Computed values

GaCo$_4$Fe$_7$ (P4/mmm, No. 123); r²SCAN; density ρ 8.36 g cm⁻³; energy relative to competing phases 20 meV/atom; atomization energy per atom 4.70 eV atom⁻¹; N(E$_F$) 0.35 per eV per atom
Al$_{18}$ZnCo$_8$Mn$_9$ (C2/m, No. 12); r²SCAN; density ρ 5.55 g cm⁻³; energy relative to competing phases 36 meV/atom; atomization energy per atom 4.07 eV atom⁻¹; N(E$_F$) 0.38 per eV per atom